Computed values

Compound, Space group, System, Functional, Isotropic hyperfine parameter A_iso of ¹⁴N [MHz], ¹⁴N dipolar HFCC A_dip (A∥ = A_iso + 2A_dip) [MHz], ¹⁴N quadrupole coupling constant e²qQ/h [MHz], Voronoi spin population of the atom [electrons]
wurtzite AlN, P63mc, "Pd on Al's site, charge +2, spin 1/2, about Cs symmetry, nucleus: N with 3 Al at 1.96 Å and 1 Pd at 2.00 Å, 2.0 Å from the atom with the most spin", PBEsol on HSE06 geometries, 0.76, 2.00, 4.62, 0.027